{"compound": "SiC", "space_group": "F-43m, no. 216", "system": "N_Si at the (111) intrinsic stacking fault, charge state +1", "method": "r²SCAN (VASP)", "net atomic charge of N from Bader analysis, site nearest the fault plane [e]": -0.6, "distance from N on the site closest to the fault plane to its nearest C neighbor [angstrom]": 1.674, "distance of the N atom from its nominal position when occupying the site nearest the fault plane [angstrom]": 0.02, "Q_Bader(N), far from the fault [e]": -0.6, "minimum N–C distance far from the fault plane [angstrom]": 1.682, "N off-site displacement (far from the fault plane) [angstrom]": 0.00}
{"compound": "As-terminated GaAs(001) capped with Al2O3", "system": "Al atom (bonded to 2 O at 1.76 to 1.86 Å and 2 As at 2.41 to 2.47 Å; 0.3 Å into the amorphous Al2O3 from the interface) in a stack", "method": "PBEsol ΔSCF on HSE06 geometries", "remark": "atoms' shifts narrowly missed their lab check; one small model of the interface; the frozen core made Al's shifts 12% off in test molecules", "Al 2p chemical shift from the average binding energy in the bulk-like region of the amorphous Al2O3 [eV]": -1.81, "initial-state component of the aluminum 2p chemical shift from the mean peak position inside the amorphous Al2O3 [eV]": -0.69, "final-state contribution to the Al 2p core-level shift relative to the mean line inside the amorphous Al2O3 [eV]": -1.12}
{"compound": "ZrSi2", "space_group": "Cmcm, no. 63", "system": "H at a vacancy trap on the Zr sublattice, H with 1 Si and 1 Zr neighbors, including Zr vacancy formation, chemical potentials from gaseous H2 for H and the pure element for Zr", "method": "r²SCAN+rVV10 on rescaled r²SCAN geometries", "remark": "not checked against measurements; it has a very soft mode at the vacancy, so its vibrations are rough", "heat of solution with the ZPE correction calculated in r2SCAN [eV]": 4.24}
{"compound": "amorphous In-Ga-Zn oxide (In:Ga:Zn = 1:1:2)", "system": "O atom (bonded to 2 In, 1 Ga and 1 Zn at 1.94 to 2.23 Å), defect-free, quenched sample 3", "method": "HSE06 on r²SCAN geometries", "remark": "such values missed their lab check; a learned potential made the glass", "oxygen-17 quadrupolar coupling C_Q [MHz]": -3.81}
{"compound": "amorphous Al2O3 with 7.2 OH per 100 Å² of surface", "system": "pentanenitrile adsorbed, 1.11 nm² supercell", "method": "transition-state theory on ωB97M-V//r²SCAN+rVV10", "remark": "not checked against measurements; one patch of a glass that a learned potential made; the slab has a lower form", "molecular desorption activation energy from the local Arrhenius slope at 250 °C [eV]": 1.08, "log10 k_des (k_des in s⁻¹) for desorption of the intact molecule at 150 °C": 4.8, "log10 k_des (k_des in s⁻¹) for desorption of the intact molecule at 250 °C": 7.3, "log10 k_des (k_des in s⁻¹) for desorption of the intact molecule at 350 °C": 9.0, "log10 k_des (k_des in s⁻¹) for desorption of the intact molecule at 450 °C": 10.2}
{"compound": "ferroelectric orthorhombic HfO2", "system": "vacancy on the oxygen sublattice (VO), 4-coordinate O site, mean O–Hf bond length 2.18 Å, spin-only moments 0 μB (charge 0) and 1 μB (charge -1)", "method": "DD-r²SCAN", "mass-weighted structural difference ΔQ = (Σ mi ΔR_i²)^½ between charge states 0 and -1 [amu^½ Å]": 2.68, "largest atom displacement on changing charge state, 0/-1 [angstrom]": 0.14}
{"compound": "α-cristobalite SiO2(101) with 4.9 Q3 silanols (single Si-OH) per nm²", "system": "reaction O-AlMe2* + N2O → O-AlMe(OMe)* + N2 (oxidant's insertion; following O-H* + AlMe3 → O-AlMe2* + CH4; the grafted Al is bonded to one O and one OH of the surface), 1.63 nm² surface cell", "method": "r²SCAN+rVV10", "remark": "not checked against measurements", "activation energy with respect to the adsorbed reactant [eV]": 1.69, "energy of the transition state above the separated reactants [eV]": 1.37, "reverse barrier height with respect to the products in their adsorbed state [eV]": 5.05, "ΔE‡_overall, largest rise from any state to a subsequent one, desorption step included [eV]": 1.69}
{"compound": "aqueous conversion of [Cu(C4H4NO2)(H2O)4]⁺ (square pyramidal, doublet, ligand bound by 1 amide N) to [Cu(C4H4NO2)(H2O)5]⁺ (octahedral, doublet, ligand bound by 1 amide N)", "system": "balanced by liquid water; ligand, in any protonation state: succinimidate", "method": "ωB97M-V/SMD//B3LYP-D4 with no outer waters", "remark": "not checked against measurements", "standard free energy change ΔG° at 25 °C [kJ mol⁻¹]": 2.8}